First-principles data

formula, symmetry, system, functional, remark, result
monoclinic Pb4SSe2Te, C2/m, -0.75% biaxial strain in the (001) plane, hybrid DFT (HSE06), -, calculated Eg (direct) 0.772 eV
tetragonal carbon bisulfide (CS2), P4_2/mnm, -, PET-MAD-S 1.6+D3(BJ) (machine-learned potential), doubtful: it relaxed to a cell whose proportions differ from the given one's by over 8%, average volume per atom 26.6 Å3/atom
orthorhombic Mn3Ga2Si, Cmmm, -, DFT (PBEsol), -, formation enthalpy -0.19 eV atom⁻¹
orthorhombic Lu4SeS3, Cmmm, -, DFT (PBEsol), -, formation enthalpy -1.87 eV atom⁻¹